PBE gives triclinic PbAl2O4 (P1, triclinic) a total magnetic moment per atom of 0.00 μ_B/atom.
r2SCAN predicts that orthorhombic VAu5Ga2 (Pmc21, orthorhombic) has a total magnetic moment per atom of 0.35 μ_B/atom.
r2SCAN gives Ti2Al3 (P4/m) a total magnetic moment per atom of 0.00 μ_B/atom.
r2SCAN+rVV10 gives monoclinic RuOCl2F (C2/m, monoclinic) a total magnetic moment per atom of 0.00 μ_B/atom.
r2SCAN+U gives monoclinic SrMnO2 (C2/m, monoclinic) a total magnetic moment per atom of 0.00 μ_B/atom.
r2SCAN+rVV10 gives orthorhombic Cs2BeB2O5 (Imm2, orthorhombic) a total magnetic moment per atom of 0.00 μ_B/atom.
PBE0 predicts that tetragonal SrAuF (P4/nmm, tetragonal) has a total magnetic moment per atom of 0.00 μ_B/atom.
r2SCAN+rVV10 gives trigonal Li10Tl2S7 (P3m1, trigonal) a total magnetic moment per atom of 0.00 μ_B/atom.
r2SCAN predicts that tetragonal Pd6BePb (P4/mmm, tetragonal) has a total magnetic moment per atom of 0.00 μ_B/atom.
r2SCAN gives trigonal Li4Sc2Nb2C3 (P-3m1, trigonal) a total magnetic moment per atom of 0.06 μ_B/atom.
r2SCAN+U+rVV10 gives orthorhombic MnNbBr6 (Pnnm, orthorhombic) (remark: the magnetic order is undecided) a total magnetic moment per atom of 0.50 μ_B/atom.
HSE06 predicts that tetragonal RbTiF4 (P4/mmm, tetragonal) has a total magnetic moment per atom of 0.00 μ_B/atom.